Computed values

Calculations on the band of the O-H stretch of weakly hydrogen-bonded OH bonded to Si (one mode per cell) at the reacting site before the step O-SiH3* + H2O → O-SiH2(OH)* + H2 (earlier: SiH3(NiPr2) binds at O-H and loses NiPr2 as HNiPr2) on (101) surface of α-cristobalite SiO$_2$ with 4.9 Q³ silanols/nm² (1.6 nm² cell) with rev-vdW-DF2 (remark: such values missed their lab check in r2SCAN+rVV10) yield a harmonic vibrational wavenumber ν̃ of 3631 1/cm.